First-principles data

KBiO$_{2}$ in C2/c, ε$_{biax}$ = +2% in the (010) plane | HSE06 | theoretical band gap: 2.69 eV
SnVAsO$_{6}$ in P312 | r²SCAN (remark: not the ground state) | magnetic moment: 0.22 μB/atom
CdHg$_{4}$Zn$_{3}$Te$_{8}$ in P3m1 | r²SCAN | volume: 32.8 Å³/atom
V$_{6}$Zn$_{2}$C in I4/mmm | LDA (remark: doubtful: it includes the strain energy of another functional's geometry) | formation energy: -0.13 eV/atom
MoVB$_{4}$ in Immm | r2SCAN+SOC | formation energy: -0.52 eV/atom
Fr$_{2}$ZnTe$_{2}$ in Ibam | r2SCAN+SOC | volume: 45.0 Å³/atom
PbGeP$_{2}$ in I$\bar{4}$2d | SCAN (remark: doubtful: the gap is so narrow that the bands may be crossed or inverted) | theoretical smallest direct gap: 0.193 eV
CaScAg$_{2}$Pb$_{2}$ in P$\bar{3}$m1 | HSE06 | theoretical band gap: 0.00 eV